{"compound": "the gas-phase dissociation YMeCl2⁺ → YMeCl⁺ + Cl", "method": "ωB97M-V//ωB97X-D3(BJ)", "remark": "not checked against measurements", "D(0 K) [eV]": 2.88}
{"compound": "gas-phase reaction SnCl3(NH2)⁻ → SnCl3 + NH2⁻", "method": "ωB97M-V//ωB97X-D3(BJ)", "remark": "not checked against measurements", "D(0 K) [eV]": 4.38}
{"compound": "removal of one neutral iodine atom from gaseous TiI3⁻ to leave TiI2⁻", "method": "ωB97M-V//ωB97X-D3(BJ)", "remark": "not checked against measurements; unsure, as CCSD(T) disagrees; a ground state's spin is unsure", "D(0 K) [eV]": 3.78}
{"compound": "the gas-phase dissociation WCpH2⁻ → WCpH + H⁻", "method": "ωB97M-V//ωB97X-D3(BJ)", "remark": "not checked against measurements", "D(0 K) [eV]": 3.16}
{"compound": "TiF3⁺ + F dissociation pathway of isolated TiF4⁺", "method": "ωB97M-V//ωB97X-D3(BJ)", "remark": "not checked against measurements", "D(0 K) [eV]": 0.66}
{"compound": "loss of O⁻ from gaseous IO2⁻ to give IO", "method": "ωB97M-V//ωB97X-D3(BJ)", "remark": "not checked against measurements; unsure, as CCSD(T) disagrees", "D(0 K) [eV]": 3.38}
{"compound": "gas-phase dissociation TiCl4(OMe2)⁺ → TiCl3(OMe2)⁺ + Cl", "method": "ωB97M-V//ωB97X-D3(BJ)", "remark": "not checked against measurements", "D(0 K) [eV]": 0.59}
{"compound": "gas-phase dissociation SiMe2(OSiH3)⁻ → SiMe(OSiH3) + CH3⁻", "method": "ωB97M-V//ωB97X-D3(BJ)", "remark": "not checked against measurements", "D(0 K) [eV]": 3.40}
{"compound": "gas-phase dissociation MoPhF5⁻ → MoF5⁻ + Ph", "method": "ωB97M-V//ωB97X-D3(BJ)", "remark": "not checked against measurements", "D(0 K) [eV]": 1.94}
{"compound": "the gas-phase dissociation InCl2(NSi2H6)⁻ → InCl2 + NSi2H6⁻", "method": "ωB97M-V//ωB97X-D3(BJ)", "remark": "not checked against measurements", "D(0 K) [eV]": 2.53}
{"compound": "the gas-phase dissociation OsMe⁺ → Os + CH3⁺", "method": "ωB97M-V//ωB97X-D3(BJ)", "remark": "not checked against measurements", "D(0 K) [eV]": 4.32}
{"compound": "ZnHI⁺ → I⁺ + ZnH in the gas phase", "method": "ωB97M-V//ωB97X-D3(BJ)", "remark": "not checked against measurements", "D(0 K) [eV]": 4.18}
{"compound": "removal of one neutral hydrogen atom from gaseous ZrHCl3⁻ to leave ZrCl3⁻", "method": "ωB97M-V//ωB97X-D3(BJ)", "remark": "not checked against measurements; a ground state's spin is unsure", "D(0 K) [eV]": 3.03}
{"compound": "gas-phase dissociation InMe(OH)2⁺ → In(OH)2 + CH3⁺", "method": "ωB97M-V//ωB97X-D3(BJ)", "remark": "not checked against measurements", "D(0 K) [eV]": 2.89}
{"compound": "gas-phase dissociation CoCp(CO)(PH3)⁺ → CoCp(PH3) + CO⁺", "method": "ωB97M-V//ωB97X-D3(BJ)", "remark": "not checked against measurements; the double hybrid and the other functionals disagree", "D(0 K) [eV]": 9.12}
{"compound": "the gas-phase dissociation GeCl3(SMe)⁺ → GeCl3 + SMe⁺", "method": "ωB97M-V//ωB97X-D3(BJ)", "remark": "not checked against measurements", "D(0 K) [eV]": 2.83}